Calculated properties

crystal	symmetry	case	theory	remark	result
CeMo2CSi2	P4/mmm	+0.5% biaxial strain in the (110) plane	MACE-MPA-0 (machine-learned potential)	-	strain energy 0.728 meV/atom; direction-averaged in-plane stress σ<sub>ip</sub> (positive for tension) 1.442 GPa
Co<sub>8</sub>MoNbTa<sub>2</sub>	P3m1, No. 156	+0.8% uniaxial strain parallel to [0001]	PET-OMat-S (machine-learned potential)	-	strain energy 0.700 meV/atom; uniaxial stress (tension positive) 2.178 GPa
PdK<sub>2</sub>C<sub>2</sub>	P-3m1, No. 164	(10-10)-plane biaxial strain: -0.75%	DFT (PBEsol)	-	strain energy 1.439 meV/atom; direction-averaged in-plane stress σ<sub>ip</sub> (positive for tension) -1.236 GPa
zincblende ZnS	F-43m, No. 216	(001) plane strained biaxially by +3%, remaining dimensions unchanged	PBE+D3	-	strain energy 18.48 meV/atom; direction-averaged in-plane stress σ<sub>ip</sub> (positive for tension) 4.476 GPa
ordered Hf<sub>0.5</sub>Zr<sub>0.5</sub>S<sub>2</sub>	-	nanosheet, ε<sub>biax</sub> = +3% in plane	r2SCAN meta-GGA	-	strain energy 20.32 meV/atom; mean normal membrane stress (tension positive) 2.702 N/m
AlScGa<sub>4</sub>In<sub>2</sub>Se<sub>12</sub>	P1, No. 1	(010)-plane biaxial strain: +1.5%	PBEsol0	doubtful: it includes the strain energy of another functional's geometry	strain energy 2.974 meV/atom
Bi<sub>2</sub>AsSb<sub>3</sub>Se<sub>4</sub>Te<sub>5</sub>	-	nanosheet, uniaxial strain ε<sub>xx</sub> = -2.4%, x ∥ shortest lattice vector	CHGNet 0.3.0 (machine-learned potential)	-	strain energy 0.933 meV/atom; uniaxial membrane stress (negative in compression) -0.172 N/m
GaIn<sub>2</sub>SbAs<sub>2</sub>	P3m1, No. 156	+1.6% uniaxial strain parallel to [0001]	SevenNet-0 (machine-learned potential)	-	strain energy 1.256 meV/atom; uniaxial stress (tension positive) 0.849 GPa
shandite-type SnInCo<sub>3</sub>S<sub>2</sub>	-	(11-20)-plane biaxial strain: -1.5%	rev-vdW-DF2	-	strain energy 5.053 meV/atom; direction-averaged in-plane stress σ<sub>ip</sub> (positive for tension) -3.449 GPa
Ba2In2O5	Ima2	-2% uniaxial strain along [100]	DFT (PBEsol)	-	strain energy 1.962 meV/atom; uniaxial stress (tension positive) -1.774 GPa
YCo5	P6/mmm	-1.5% biaxial strain in the (10-10) plane	MACE-MPA-0 (machine-learned potential)	-	strain energy 4.427 meV/atom; direction-averaged in-plane stress σ<sub>ip</sub> (positive for tension) -3.452 GPa
ZnGaInO<sub>4</sub>	R3m, No. 160	(0001)-plane biaxial strain: -1%	DFT (PBEsol)	-	strain energy 2.133 meV/atom; direction-averaged in-plane stress σ<sub>ip</sub> (positive for tension) -2.863 GPa